{"formula": "La2Rh2Pd (1 0 0) surface", "sg": "Immm", "case": "t_film = 9.1 Å", "xc": "DFT-PBEsol", "E_surf [J/m2]": 1.28}
{"formula": "SrVCoP2 (1 0 0) surface", "sg": "I-4m2", "case": "t_film = 7.6 Å", "xc": "DFT-PBEsol", "E_surf [J/m2]": 1.53}
{"formula": "double perovskite La2ZnPtO6 (0 1 0) surface", "case": "t_film = 8.6 Å", "xc": "DFT-PBEsol", "E_surf [J/m2]": 1.41}
{"formula": "Pd6Ag2B", "sg": "Fm-3m", "case": "(111) surface, 18.5 Å film", "xc": "WC", "remark": "doubtful: it includes the strain energy of another functional's geometry", "E_surf [J/m2]": 1.49}